Compound; Space group; Case; Method; Remark; Result
pristine TiN(100); -; "reaction Ru(EtCp)2 → C14H17Ru* + H* (by C-H scission, on the surface's metal atoms; Ru(EtCp)2 = bis(ethylcyclopentadienyl)ruthenium) at a full inhibitor layer of trimethoxy(propyl)silane (bound by Si(nPr)(OMe)3 → SiC5H13O2* + CH3O*; 1.7 per nm²), lateral cell area 1.78 nm², under 10 Pa of gas"; transition-state theory on optB88-vdW//r2SCAN+rVV10; "not checked against measurements; from a constrained structure, not a true saddle; its electronic state is in doubt; other bonds change too; with estimated vibrations"; "Arrhenius activation energy of the surface reaction starting from the adsorbed state at 250 °C 2.12 eV; log10 of the forward rate constant from the adsorbed state (s⁻¹) at 250 °C -6.9"
amorphous WO3 with 4.1 OH/nm² (model of the native oxide on W); -; "reaction O-H* + HfCl4 → O-HfCl3* + HCl at a full inhibitor layer of (dimethylamino)trimethylsilane (bound by SiMe3(NMe2) + H* → SiC3H9* + C2H7N; 2.7 per nm²), less one molecule per cell,, 1.46 nm² periodic slab model"; ωB97M-V//r2SCAN+rVV10; "not checked against measurements; one patch of a glass that a learned potential made"; ΔE_rxn (separated reactants → separated products) 0.17 eV
α-Al2O3; R-3c; interstitial Na atom (Na(i)), q = +1, defect density 1×10²⁰ cm⁻³, without phonon-carrier scattering, orientational average; r2SCAN + T-matrix and Boltzmann transport; "this method missed its lab check on dopants that give free carriers; the defect's scattering is probably a little low"; "lattice thermal conductivity κL at 200 K 62.0 W m-1 K-1; lattice thermal conductivity κL at 400 K 24.3 W m-1 K-1; lattice thermal conductivity κL at 600 K 15.9 W m-1 K-1"
GaInO4Zn; P2/m; vacancy-H pair (V(Ga)–H(i)), row-ordered Ga/Zn, charge state -2; r²SCAN; such values missed their lab check; "initial-state O 1s core-level shift ΔEB with respect to the perfect crystal for the atom at 1.4 Å from the defect centre 0.06 eV; initial-state O 1s core-level shift ΔEB with respect to the perfect crystal for the atom at 2.0 Å from the defect centre -1.46 eV; initial-state O 1s core-level shift (CLS) in binding energy vs. pristine bulk, mean over 2 atoms 2.4 Å from the defect centre -1.75 eV; initial-state O 1s core-level shift ΔEB with respect to the perfect crystal for the atom at 2.8 Å from the defect centre -1.17 eV; initial-state O 1s core-level shift (CLS) in binding energy vs. pristine bulk, mean over 2 atoms 3.6 Å from the defect centre -0.49 eV; initial-state O 1s core-level shift (CLS) in binding energy vs. pristine bulk, mean over 2 atoms 4.1 Å from the defect centre -0.95 eV"
isolated Nb⁰–Sb⁰ atom pair; -; zero of energy at infinitely separated atoms, lowest electronic state obtained; scalar-relativistic LDA; not checked against measurements; "E_int at R = 0.8 Å 596.3 eV; E_int at R = 0.9 Å 369.9 eV; E_int at R = 1 Å 239.3 eV; E_int at R = 1.1 Å 158.6 eV; E_int at R = 1.2 Å 106.0 eV; E_int at R = 1.3 Å 70.86 eV"
amorphous HfO2 with an unpassivated surface; -; reaction Hf* + CF3COOH(g) → Hf(CF3COO)* + H* (on O) at a top Hf atom (originally bonded to 5 O), in-plane supercell area: 1.19 nm2; HSE06-D3(BJ)//r2SCAN+rVV10; "not checked against measurements; one patch of a glass that a learned potential made"; ligand uptake energy (negative = exothermic) -2.93 eV
(2×2)-O/Ru(0001) (0.25 ML, hcp hollow); -; "C atom (in CH3; bonded to 3 H, and to Ru of the surface; one of 2 alike) of reacted InMe3 (split into CH3In (on Ru) and 2 × CH3 (on Ru)), coverage = 0.99/nm2"; r2SCAN+rVV10; other products may be lower; "minimum C–H bond length 1.09 Å; d_max(C–H) 1.10 Å; d(C–Ru_surf) 2.14 Å; vertical distance above the highest heavy atom of the adsorbate-free surface 1.0 Å"
isolated P⁰–Sr⁰ atom pair; -; Φ = V/VC, with VC the bare-nucleus Coulomb repulsion, lowest electronic state found; scalar-relativistic r2SCAN; not checked against measurements; "screening function χ at an internuclear separation of 1.8 Å 0.000824; screening function χ at an internuclear separation of 2 Å 0.000156; screening function χ at an internuclear separation of 2.2 Å -0.000209; screening function χ at an internuclear separation of 2.4 Å -0.000395"
reaction Ir(EtCp)(chd)* → Ir(EtCp)* + chd* on Ir(111) precovered with 1.2 (EtCp) per nm²; -; 1.61 nm² cell, chd: 1,3-cyclohexadiene; harmonic transition-state theory on rev-vdW-DF2; "this method missed its lab check on clean surfaces' barriers; may be too fast, as any rise to the separated fragments isn't counted"; "log10 kf(200 °C) in s⁻¹ -16.7; log10 kf(300 °C) in s⁻¹ -11.8; log10 kf(400 °C) in s⁻¹ -8.3; log10 γ (reaction probability per gas-phase collision with the surface, no blocking by the layer, 300 °C) -21.0"
adsorbed B2H6 on a bare monoclinic ZrO2 (-111) surface; -; adsorbed without dissociation, 0.75/nm²; ωB97M-V//r2SCAN+rVV10; "not checked against measurements; at best metastable, as a reacted form is lower in r2SCAN+rVV10"; ΔE_ads (negative means binding) -0.61 eV
the gas-phase ligand exchange SiCl4 + AlI3 → SiCl3I + AlClI2; -; -; transition-state theory with Eckart tunneling on CCSD(T)//ωB97X-D3(BJ); "not checked against measurements; its basis overbinds saddles with such heavy atoms, so the barrier is probably too low"; "log₁₀ of the rate coefficient in cm³ molecule⁻¹ s⁻¹ at 100 °C in the high-pressure limit -26.5; log₁₀ of the rate coefficient in cm³ molecule⁻¹ s⁻¹ at 200 °C in the high-pressure limit -24.1; log₁₀ of the rate coefficient in cm³ molecule⁻¹ s⁻¹ at 300 °C in the high-pressure limit -22.5; log₁₀ of the rate coefficient in cm³ molecule⁻¹ s⁻¹ at 400 °C in the high-pressure limit -21.3"
bare TiN(100) versus amorphous SiO2 with 4.1 OH per nm²; -; "initial uptake of (1-ethyl-1,4-cyclohexadiene)(ethylbenzene)ruthenium after the inhibitor ethanol (100 Pa; a full layer wherever it stays), precursor at 10 Pa"; transition-state theory on optB88-vdW//r2SCAN+rVV10 (no better than guessing on published processes); "r2SCAN+rVV10 missed its lab check on sticking probabilities; first steps on ideal surfaces, not a film's selectivity; one patch of a glass that a learned potential made; the reference surface relaxed to a lower form; the slab has a lower form; this approach missed its lab check on selectivity; uptake on SiO2 is rough; uptake on TiN(100) may be too low"; base-10 logarithm of the TiN(100)-to-SiO2 uptake rate ratio at 150 °C -66.4
interstitial H in amorphous In-Ga-Sn oxide (In:Ga:Sn = 4:1:1); -; 155-atom sample no. 1, Fermi level at the conduction band minimum, against ½H2; r²SCAN; "a learned potential made the glass; the activation energy is too high, to judge by measurements"; formation energy of the most stable site plus percolation barrier for migration, charge +1 -0.19 eV
hydroxylated wurtzite ZnO(0001) surface with 5.6 OH per nm² in bridge sites; -; "surface Zn atom (bonded to 4 O; 1.2 Å below the adsorbate-free surface's top heavy atom; one of 3 alike) beside the adsorbed product of the step O-H* + GaEt3 → O-GaEt2* + C2H6, coverage = 0.92/nm2"; r2SCAN ΔSCF on r2SCAN+rVV10 geometries; "its lab check passed, but had no case like this; the slab has an unscreened polarization field; the slab's own field lowers the top's lines by roughly 0.2 eV against the substrate's; the product may have lower forms"; "Zn 2p3/2 binding energy shift relative to the substrate peak 0.57 eV; initial-state term of ΔEB(Zn 2p3/2) relative to the substrate line 0.36 eV"
gas-phase reaction LaCl2(NHtBu) → LaCl2 + NHtBu; -; -; ωB97M-V//PBE0-D3(BJ); not checked against measurements; "bond strength as the dissociation enthalpy at T = 298 K 402.8 kJ/mol; Gibbs free energy change of the reaction at 298 K and 1 bar 352 kJ/mol; Gibbs free energy change of the reaction at 500 K and 1 bar 314 kJ/mol; Gibbs free energy change of the reaction at 700 K and 1 bar 275 kJ/mol"
a-Ga-Zn-O (Ga:Zn = 1:2) containing an H_i defect; -; averaged across sites; HSE; "a learned potential made the glass; not checked against measurements; in r2SCAN it would probably ionise first at some sites"; min. hopping barrier (single hop), H moving among metals, charge state -1 0.82 eV
amorphous multicomponent oxide with In, Ga and Zn cations in a mole ratio of 1:3:6; -; "O atom (bonded to 1 In and 2 Zn; to 1 In and 3 Zn without the defect; 3.80 Å from the defect) at interstitial H (charge +1; as a hydroxyl; nearest metals Zn at 2.5 Å, In at 2.5 Å, Zn at 2.8 Å, In at 2.8 Å and Zn at 2.8 Å)"; r²SCAN; "not checked against measurements; a learned potential made the glass; without the cell's charged background, about 0.2 eV higher per unit of positive charge; with the core hole its sign may differ"; "O 1s XPS binding energy shift (initial-state approximation) referenced to the mean of all O sites in the defect-free film -0.53 eV; initial-state ΔBE(O 1s) vs. the same atom without the defect -0.51 eV"
Mo(110) slab with a p(2×1) array of O adatoms in threefold-coordinated hollows (½ monolayer); -; "surface Mo atom (bonded to O and 10 Mo, and to O and C of the adsorbate; 1.1 Å below the adsorbate-free surface's top heavy atom) beside reacted tricarbonyl(1,3-cyclohexadiene)ruthenium (split into C8H8O2Ru (on Mo and O) and CO (on Mo)), coverage = 0.89/nm2"; r2SCAN ΔSCF on r2SCAN+rVV10 geometries; "its lab check passed, but had no case like this; other products may be lower"; "binding energy of the Mo 3d5/2 photoemission line (zero at the Fermi level, calibrated using one measured line) 228.28 eV; Mo 3d5/2 binding energy shift relative to the substrate peak 0.39 eV; initial-state term of ΔEB(Mo 3d5/2) relative to the substrate line 0.53 eV; Mo 3d5/2 final-state shift vs. the substrate line -0.14 eV"
the gas-phase reaction Si3H8 + H2O → SiH2(SiH3)(OH) + SiH4; -; -; CCSD(T)//PBE0-D3(BJ); "not checked against measurements; the barrier from the reactants' complex may be much higher"; single-step enthalpy barrier at 298 K from separated reactants 170.8 kJ/mol
bare tungsten(110); -; reaction Hf(OtBu)4 → Hf(OtBu)3* + OtBu* (Hf(OtBu)4 = tetrakis(tert-butoxo)hafnium), 1.48 nm² periodic slab model; optB88-vdW//r2SCAN+rVV10; not checked against measurements; energy of the adsorbed products relative to the separated reactants, with surface annealing -3.26 eV
N2 on Ni-terminated δ-Ni2Si(100), axes b < a < c; -; -; RPBE//rev-vdW-DF2; the same calculation in rev-vdW-DF2 missed its lab check on binding energies; "harmonic free energy of adsorption at 10 Pa and 200 °C 0.52 eV; harmonic free energy of adsorption at 10 Pa and 300 °C 0.74 eV; harmonic free energy of adsorption at 10 Pa and 400 °C 0.95 eV"
model SiOCH: methylated a-SiO2, 2.8 Si-CH3 nm⁻², 1.4 OH nm⁻²; -; reaction O-H* + EtI → O-C2H5* + HI (EtI = iodoethane), lateral cell area 1.45 nm², under 10 Pa of gas; transition-state theory on rev-vdW-DF2//r2SCAN+rVV10; "this method missed its lab check on sticking probabilities; one patch of a glass that a learned potential made; the slab may have a lower form"; "common logarithm of the net per-site reaction rate in s⁻¹ at 150 °C, competition from other reactions ignored -17.2; common logarithm of the net per-site reaction rate in s⁻¹ at 250 °C, competition from other reactions ignored -13.8; common logarithm of the net per-site reaction rate in s⁻¹ at 350 °C, competition from other reactions ignored -11.5; common logarithm of the net per-site reaction rate in s⁻¹ at 450 °C, competition from other reactions ignored -9.8"
amorphous Si3N4 with 4.3 NH2 and 4.3 NH per nm²; -; "(cyclopentadienyl)tris(dimethylamido)hafnium adsorbed on a full inhibitor layer of benzotriazole (bound by benzotriazole + NH2* → C6H4N3* + NH3; 3.4 per nm²), 1.16 nm² cell"; transition-state theory on optB88-vdW//r2SCAN+rVV10; "not checked against measurements; one patch of a glass that a learned potential made; the slab has a lower form; with estimated vibrations"; "Arrhenius parameter Ea of molecular desorption at 250 °C 0.89 eV; log10(k_des/s⁻¹) for molecular desorption at 150 °C 8.4; log10(k_des/s⁻¹) for molecular desorption at 250 °C 10.5; log10(k_des/s⁻¹) for molecular desorption at 350 °C 11.9"
4H-CSi; -; Cr-for-C substitution (Cr(C)), site 2a, first shell 4 × Si at 1.89 Å on average, μi = μi(elemental); rev-vdW-DF2 with HSE06 band edges; not checked against measurements; "ΔHf (EF = E_VBM + Eg/2) 6.13 eV; favored charge state for the Fermi level at the gap center 1 e"
the reaction Al(CH3CH(CH2)CH3)3F* → Al(CH3CH(CH2)CH3)3* + F* on Al-terminated Al3Ti(110); -; -; harmonic transition-state theory on RPBE//rev-vdW-DF2; only an estimate, as no saddle converged; "log10 kf(200 °C) in s⁻¹ 5.5; log10 kf(300 °C) in s⁻¹ 6.8; log10 kf(400 °C) in s⁻¹ 7.8; log10 of the site-normalized backward rate constant in s⁻¹ at unit coverages, 300 °C 13.1"
bare NiAl(110); -; "reaction Hf(NMe2)4 → C8H23HfN4* + H* (by C-H scission; Hf(NMe2)4 = tetrakis(dimethylamido)hafnium) at a full inhibitor layer of aniline (bound by aniline → C6H6N* + ½ H2; 4.3 per nm²), 0.92 nm² cell"; r2SCAN+rVV10; "not checked against measurements; the inhibitors move aside, over an unknown barrier"; reaction energy from the separated reactants to the adsorbed products 0.40 eV
H2S on unpassivated ZrN(100); -; adsorbed without dissociation, 0.73/nm²; rev-vdW-DF2; "the same calculation in r2SCAN+rVV10 missed its lab check; the program warned about an electronic state; at best metastable, as a reacted form is lower in r2SCAN+rVV10"; ΔE_ads (negative means binding) -0.61 eV
Si-terminated Mo5Si3(110) with an adsorbed C atom; -; -; RPBE//rev-vdW-DF2; the same calculation in rev-vdW-DF2 missed its lab check; ΔE_form (ref. CH4(g) and H2(g)) 2.44 eV
three-coordinated Si defect (2 × N, 1 × O neighbors) near the interface of Si(001) with Si2N2O; -; 3.4 Å into the amorphous Si2N2O from interface 2, total charge 0, reaction: Si-H + H′2 → Si-H′ + HH′; r²SCAN; "one path at one site in one model; only H's modes are counted; not checked against measurements"; "zero-point energy of the transition state minus that of the reactant state, with hydrogen 0.033 eV; zero-point correction to the forward migration or reaction barrier for ²H 0.023 eV; zero-point energy correction to the reverse barrier for hydrogen 0.034 eV; ZPVE correction to the reverse reaction barrier with D 0.024 eV; zero-point energy contribution to ΔE of reaction, with hydrogen -0.002 eV; zero-point energy contribution to ΔE of reaction, with deuterium -0.001 eV"
hydrolysis of the Si–H bond of the silicon cluster model Si(SiH3)2(OH)-H in water; -; microsolvated by 3 additional waters, in pure water, associative channel; r2SCAN-D4/SMD//B3LYP-D4; this method missed its lab check; "ΔG of the reactant complex vs. separated reactants (25 °C) 8.0 kJ/mol; free energy of the adduct intermediate relative to the isolated reactants at 25 °C 80.8 kJ/mol; Gibbs energy change from the separated reactants to transition state 2 (Si–H bond scission accompanied by hydrogen transfer) at 25 °C 81.5 kJ/mol; ΔGPC relative to isolated reactants (T = 25 °C) -62.6 kJ/mol"
NiSi(111) slab with one Ti atom substituted at the Ni site 0.3 Å below its Ni/Si-terminated surface; -; off-site relaxation of Ti, indices for a cell with b < a < c; BEEF-vdW on rescaled rev-vdW-DF2 geometries; the same calculation in rev-vdW-DF2 missed its lab check on pure metals; "substitution energy of Ti for Ni relative to solid Ti and ferromagnetic bulk Ni 0.18 eV; energy of segregation from the corresponding site 4.0 Å deep to this site (negative if favorable) -0.87 eV"
amorphous multicomponent oxide with In, Ga and Zn cations in a mole ratio of 2:2:1; -; "In atom (with a share of the trapped electrons; neighbours O at 2.11, 2.19, 2.22 and 2.24 Å; nearest metal In at 2.86 Å; 2.38 Å from the defect) at interstitial H (charge -1; as a hydroxyl; nearest metals Ga at 2.3 Å, In at 2.4 Å, In at 2.4 Å, Zn at 2.5 Å and Ga at 2.5 Å)"; r2SCAN ΔSCF; "not checked against measurements; a learned potential made the glass; it may ionize in a larger cell; metals trap two of the electrons, and in HSE06 such forms are almost never as stable as charge +1; without the cell's charged background, about 0.2 eV higher per unit of positive charge"; In 3d core-level shift (CLS) from the mean In binding energy in the pristine film -0.74 eV